Crystal; Space group; System; Functional; Remark; Result
Hf in place of one Al atom 5.7 Å below the Al-terminated NiAl(100) surface; -; -; r2SCAN+rVV10 on rescaled rev-vdW-DF2 geometries; "the same calculation in rev-vdW-DF2 missed its lab check on pure metals; the clean slab may be magnetic"; E_f(Hf_Al) with respect to solid Hf and Al 1.05 eV
Ir(cod)Cp adsorbed on Ir(211) precovered with 7.7 O per nm²; -; 1.82 nm² cell, cod: 1,5-cyclooctadiene; optB88-vdW//rev-vdW-DF2; "the same calculation in rev-vdW-DF2 missed its lab check on clean surfaces; it binds differently on the clean surface"; change in adsorption energy relative to the clean surface (positive = weaker binding) 1.77 eV
unmodified TiC (100) surface; -; ordered monolayer of the amine C4H11N (R-NH2 → RNH2*, R = butyl), areal density 5.36 nm⁻², 1-molecule supercell; rev-vdW-DF2; -; "no. of gauche bonds in tails 0 per cell; average number of bonds formed with the substrate 1 per molecule; adsorbate–substrate bond distance r(N–Ti) 2.36 Å"
reaction Al(EtCp)(CH3)2* → Al(CH3)2* + (EtCp)* on Al-terminated RuAl(100); -; -; r2SCAN+rVV10//rev-vdW-DF2; "the same calculation in rev-vdW-DF2 missed its lab check; an adsorbate's ring lies on the surface, and has nearly left its metal"; E_TS − E_IS, with the adsorbed reactant as initial state 0.58 eV
amorphous In-Ga-O with In:Ga = 1:2; -; "Ga atom (bonded to 5 O; 3.68 Å from the defect) at an O vacancy (charge 0; the missing O was bonded to 1 In and 2 Ga; nearest metals Ga at 1.5 Å, In at 1.5 Å, Ga at 2.5 Å, Ga at 3.3 Å and In at 3.4 Å)"; LAK on r2SCAN geometries; "such values missed their lab check; a learned potential made the glass"; ⁷¹Ga quadrupole coupling constant (C_Q) 10.9 MHz
HfZrO4; Pc; C on O's site next to W on Hf's site, polar orthorhombic phase, Hf and Zr in alternate (001) planes, charge +1, spin 1/2, on the O site with 2 Hf and 1 Zr at a mean 2.11 Å, about C1 symmetry, nucleus: O with 1 W at 2.07 Å, 1 Hf at 2.08 Å and 1 Zr at 2.22 Å, 2.6 Å from the atom with the most spin; HSE06 hybrid DFT; this charge is never the stable one; "principal component of A(¹⁷O) with the smallest absolute value 0.25 MHz; ¹⁷O A-tensor eigenvalue of intermediate magnitude 0.77 MHz; principal component of A(¹⁷O) with the largest absolute value -34.3 MHz; core-polarization contribution to the ¹⁷O isotropic hyperfine coupling constant 9.22 MHz"
clean Ge(100)-p(2×2) surface with asymmetric dimers; -; "I atom (bonded to Hf, and to Ge of the surface; I-Hf 2.86 Å, I-surface Ge 2.92 Å; one of 2 alike) of intact adsorbed HfI4, θ = 0.78 nm⁻²"; HSE06 ΔSCF on r2SCAN+rVV10 geometries; its lab check passed, but had no case like this; I 3d5/2 binding energy (referenced to the vacuum level of the adsorbate-free surface, calibrated to one measured line) 624.74 eV
amorphous In-Ga-Zn oxide (In:Ga:Zn = 5:1:6); -; "O atom (bonded to 1 In, 1 Ga and 2 Zn; 2.85 Å from the defect) at an O vacancy (charge 0; the missing O was bonded to 2 In and 2 Zn; nearest metals In at 1.6 Å, In at 1.9 Å, Zn at 2.3 Å, Zn at 2.7 Å and Zn at 2.9 Å)"; r2SCAN meta-GGA; "not checked against measurements; a learned potential made the glass; with the core hole its sign may differ"; "initial-state O 1s core-level shift (CLS) from the mean O binding energy in the defect-free film -0.10 eV; O 1s BE shift (initial state only, same atom, defective minus pristine) 0.06 eV"